{"formula": "(10-13) LuTiB4 surface", "sg": "No. 191", "xc": "DFT (r2SCAN)", "surface energy [J/m^2]": 2.95}
{"formula": "Y2Ru3Ga9", "sg": "No. 63", "xc": "DFT (r2SCAN)", "D_calc [g/cc]": 7.94, "formation energy with respect to competing phases [meV atom⁻¹]": -3, "cohesive energy Ec [eV atom⁻¹]": 4.35, "N(EF) [per eV per atom]": 0.42}
{"formula": "(11-21) ThMn2Co3 surface", "sg": "No. 191", "xc": "DFT (r2SCAN)", "surface energy [J/m^2]": 1.78}
{"formula": "BiZnO3", "sg": "No. 146", "xc": "perturbation theory (r2SCAN)", "high-frequency dielectric constant used as input to AMSET": 6.5}
{"formula": "Ag4HgGe2S7", "sg": "No. 9", "xc": "r2SCAN+rVV10", "calculated minimum direct band gap [eV]": 1.03}
{"formula": "orthorhombic bismuth chromite", "xc": "r2SCAN+U", "remark": "without scattering by spins", "κL along a at 300 K (BTE, r2SCAN+U) [W/(m·K)]": 1.88, "κ_lat,b (300 K, BTE, r²SCAN+U) [W/(m·K)]": 1.71, "lattice thermal conductivity along the c axis at 300 K (BTE, r2SCAN+U) [W/(m·K)]": 1.65, "r2SCAN+U Boltzmann-transport lattice thermal conductivity κl along the highest-κ direction at 300 K [W/(m·K)]": 1.88, "directionally averaged isotopically pure lattice thermal conductivity κ_lat at 300 K from the Boltzmann transport equation with r²SCAN+U [W/(m·K)]": 1.75}
{"formula": "platinous sulfide (PtS)", "sg": "No. 166", "case": "spin-orbit: if heavy", "xc": "the Boltzmann equation for a metal (on r2SCAN's electron-phonon coupling, with PBEsol's spin-orbit correction)", "resistivity due to phonon scattering at 300 K, calculated with the r2SCAN functional and any correction for spin-orbit interaction [uOhm cm]": 24.52, "phonon-limited resistivity along the most conductive direction at 300 K [uOhm cm]": 18.59, "ratio of the largest to the smallest principal resistivity": 3.63, "electron mean free path λ at 300 K (r2SCAN, with any SOC correction) [nm]": 5.3, "electron transport relaxation time τtr at 300 K (Drude model, r2SCAN, incl. any SOC correction) [fs]": 8.7, "r2SCAN resistivity of a square wire of width 8 nm at 300 K, including any spin-orbit correction [uOhm cm]": 28.3}
{"formula": "Zr4InC2", "sg": "Cmcm", "case": "(001) surface", "xc": "DFT (r2SCAN)", "surface energy [J/m^2]": 1.69}
{"formula": "LuTaC2", "sg": "No. 166", "xc": "DFT (PBEsol)", "magnetic moment [μB per atom]": 0.00}
{"formula": "VTcAl", "sg": "No. 107", "xc": "DFT (r2SCAN)", "volume [Å³ per atom]": 14.1}
{"formula": "pyrochlore Lu2Pt2O7", "case": "gap: own, wavelength: 295, thickness: 500", "xc": "r2SCAN with independent particles and r2SCANh's gap, where absorption reaches 1 per μm", "remark": "by direct transitions alone, 0.56 eV above the indirect gap", "photon energy at which the absorption coefficient reaches 1 μm⁻¹ [eV]": 3.52}
{"formula": "Sc2IrIn", "sg": "No. 225", "xc": "DFT (r2SCAN)", "intrinsic resistivity at 300 K [uOhm cm]": 48.2}
{"formula": "(301) NbRuB surface", "sg": "No. 51", "xc": "DFT (r2SCAN)", "E_vac − EF [eV]": 4.25}
{"formula": "TlYTe2", "sg": "R-3m", "xc": "Boltzmann equation in r2SCAN+rVV10", "relative coherence contribution to the lattice thermal conductivity at 300 K (BTE, r2SCAN) [%]": 5.65, "lattice thermal conductivity anisotropy ratio κ_max/κ_min at 300 K (BTE, r2SCAN)": 1.12, "lattice thermal conductivity along the least conductive direction at 300 K (BTE, r2SCAN) [W/(m·K)]": 1.26, "mean relative phonon linewidth at 300 K (BTE, r2SCAN) [%]": 2.90, "r2SCAN BTE lattice thermal conductivity at 300 K, averaged over x, y and z [W/(m·K)]": 1.36}
{"formula": "CdInSbTe", "sg": "No. 160", "xc": "hybrid DFT (HSE06)", "lattice thermal conductivity κa at 300 K (Boltzmann transport, HSE06 hybrid functional) [W/(m·K)]": 6.72, "lattice thermal conductivity along the b axis at 300 K from the Boltzmann transport equation with HSE06 [W/(m·K)]": 6.72, "κL along c at 300 K (HSE06, phonon BTE) [W/(m·K)]": 6.19, "HSE06 BTE mean free path Λ50 at 50% thermal conductivity accumulation at 300 K [nm]": 138.6, "average isotopically pure lattice thermal conductivity at 300 K (BTE, HSE06) [W/(m·K)]": 6.61, "HSE06-BTE ratio of four-phonon to total scattering for heat-conducting modes at T = 300 K [%]": 18.6}
{"formula": "Sc3PdAl3Si2", "sg": "P-62m", "xc": "DFT (r2SCAN)", "D_calc [g/cc]": 4.09, "formation energy with respect to competing phases [meV atom⁻¹]": -47, "cohesive energy Ec [eV atom⁻¹]": 4.86, "N(EF) [per eV per atom]": 0.40}
{"formula": "K2W2O7", "sg": "P21/c", "xc": "TASK", "calculated energy gap [eV]": 3.29}
{"formula": "Rb2Sn3O7", "sg": "Pnma", "xc": "DFT (r2SCAN)", "r2SCAN-calculated ε_inf": 3.54}
{"formula": "AgCuAl2Se4", "sg": "No. 82", "xc": "hybrid DFT (HSE06)", "calculated energy gap [eV]": 2.23}
{"formula": "thiospinel CuTi2S4", "sg": "Fd-3m", "xc": "DFT (r2SCAN)", "enthalpy of formation [eV atom⁻¹]": -1.36}
{"formula": "Er2Rh3Si", "sg": "R-3m", "xc": "DFT (r2SCAN)", "D_calc [g/cc]": 11.05, "N(EF) [per eV per atom]": 0.49}
{"formula": "CaGa2I6", "sg": "R3", "xc": "r2SCAN+rVV10", "rigidity modulus [GPa]": 7, "elastic modulus [GPa]": 17}
{"formula": "La9Co2Sn3", "sg": "No. 164", "xc": "r2SCAN, with independent particles", "imaginary part of the film's refractive index at 193 nm": 2.12, "thin-film refractive index (n) at λ = 193 nm": 0.53}
{"formula": "Hf3O3N2", "sg": "No. 63", "xc": "Boltzmann equation in the hybrid HSE06", "relative coherence contribution to the lattice thermal conductivity at 300 K (BTE, HSE06) [%]": 2.00, "lattice thermal conductivity anisotropy ratio κ_max/κ_min at 300 K (BTE, HSE06)": 1.42, "HSE06 lattice thermal conductivity along the least conductive direction at 300 K [W/(m·K)]": 12.9, "mean ratio of phonon linewidth to phonon frequency at 300 K from the Boltzmann equation with HSE06 force constants [%]": 1.30, "average κL at 300 K (HSE06, BTE) [W/(m·K)]": 16.20}